{"compound": "the reaction Co(EtCp)* → Co* + (EtCp)* on Co/Si-terminated CoSi2(110)", "method": "harmonic transition-state theory on RPBE//rev-vdW-DF2", "log10 of the forward rate constant in s⁻¹ (200 °C)": 7.3, "log10 of the forward rate constant in s⁻¹ (300 °C)": 8.3, "log10 of the forward rate constant in s⁻¹ (400 °C)": 9.1, "log10 of the backward rate constant in s⁻¹ (300 °C, per site at unit coverages)": 7.2}
{"compound": "the reaction Rh(C2H4)2(acac)* → Rh(C2H4)2* + acac* on Rh(211) precovered with 7.9 NH per nm²", "system": "1.78 nm² cell, acac: acetylacetonate", "method": "harmonic transition-state theory on RPBE//rev-vdW-DF2", "remark": "may be too fast, as any rise to the separated fragments isn't counted; the reactant is unbound in this method, so this means little", "log10 of the forward rate constant in s⁻¹ (200 °C)": -8.2, "log10 of the forward rate constant in s⁻¹ (300 °C)": -4.5, "log10 of the forward rate constant in s⁻¹ (400 °C)": -1.9}
{"compound": "the reaction CF2CCHCCF* → CCCHCCF2* + F* on Al/Cu-terminated θ-CuAl2(101)", "method": "harmonic transition-state theory on r2SCAN+rVV10//rev-vdW-DF2", "remark": "the same calculation in rev-vdW-DF2 missed its lab check on barriers; the surface itself rearranges", "log10 of the forward rate constant in s⁻¹ (200 °C)": 8.1, "log10 of the forward rate constant in s⁻¹ (300 °C)": 9.0, "log10 of the forward rate constant in s⁻¹ (400 °C)": 9.6, "log10 of the backward rate constant in s⁻¹ (300 °C, per site at unit coverages)": -9.4, "log10 of the reaction probability per collision from the gas (300 °C)": 0.0}
{"compound": "the reaction IrCp(CO)* → Ir(CO)* + (Cp)* on Ir(100)", "method": "harmonic transition-state theory on optB88-vdW//rev-vdW-DF2", "remark": "the same calculation in rev-vdW-DF2 missed its lab check on barriers; an adsorbate's ring lies on the surface, and has nearly left its metal", "log10 of the forward rate constant in s⁻¹ (200 °C)": 4.2, "log10 of the forward rate constant in s⁻¹ (300 °C)": 5.8, "log10 of the forward rate constant in s⁻¹ (400 °C)": 7.0}
{"compound": "the reaction Ru(cymene)(chd)* → Ru(cymene)* + chd* on Ru(10-15) precovered with 5.9 NH per nm²", "system": "1.69 nm² cell, chd: 1,3-cyclohexadiene, cymene: p-cymene", "method": "harmonic transition-state theory on RPBE//rev-vdW-DF2", "remark": "the layer rearranges into a higher form than its reference, and a lower one may exist; an adsorbate's ring lies on the surface, and has nearly left its metal; an adsorbed state may be short-lived; the search may have missed a lower arrangement of the layer; may be too fast, as any rise to the separated fragments isn't counted; the reactant is unbound in this method, so this means little", "log10 of the forward rate constant in s⁻¹ (200 °C)": 13.0, "log10 of the forward rate constant in s⁻¹ (300 °C)": 13.1, "log10 of the forward rate constant in s⁻¹ (400 °C)": 13.1}
{"compound": "the reaction TiCl3* → TiCl2* + Cl* on Si/Ti-terminated Ti5Si3(0001)", "method": "harmonic transition-state theory on r2SCAN+rVV10//rev-vdW-DF2", "remark": "the same calculation in rev-vdW-DF2 missed its lab check on barriers; run without spin, with rev-vdW-DF2's change with spin added; the program warned about an electronic state", "log10 of the forward rate constant in s⁻¹ (200 °C)": 8.2, "log10 of the forward rate constant in s⁻¹ (300 °C)": 8.9, "log10 of the forward rate constant in s⁻¹ (400 °C)": 9.5, "log10 of the backward rate constant in s⁻¹ (300 °C, per site at unit coverages)": 4.5}
{"compound": "HfSi(210) surface reaction CH3O* → CH3* + O* (Si-terminated slab, cell edges b < c < a)", "method": "harmonic transition-state theory on optB88-vdW//rev-vdW-DF2", "remark": "the same calculation in rev-vdW-DF2 missed its lab check on barriers; a structure isn't fully relaxed", "log10 of the forward rate constant in s⁻¹ (200 °C)": -0.5, "log10 of the forward rate constant in s⁻¹ (300 °C)": 1.8, "log10 of the forward rate constant in s⁻¹ (400 °C)": 3.4, "log10 of the backward rate constant in s⁻¹ (300 °C, per site at unit coverages)": -4.7}
{"compound": "surface reaction SiH2I2* → SiH2I* + I* on CoSi (100), Co/Si-terminated, carrying 1.9 EtCp per nm² beforehand", "system": "in-plane cell area 1.56 nm²", "method": "harmonic transition-state theory on r2SCAN+rVV10//rev-vdW-DF2", "remark": "the same calculation in rev-vdW-DF2 missed its lab check on clean surfaces' barriers; it may split as it lands; the barrier may be too low, as DFT didn't follow the whole path; the slab's lower magnetic state isn't used", "log10 of the forward rate constant in s⁻¹ (200 °C)": 4.2, "log10 of the forward rate constant in s⁻¹ (300 °C)": 5.7, "log10 of the forward rate constant in s⁻¹ (400 °C)": 6.8}